formula & symmetry & system & method & calculated band gap [eV] \\
\hline
PdPtAs$_4$ & P2$_1$/c & (001) face, 6.0 Å thick film & DFT (PBEsol) & 0.26 \\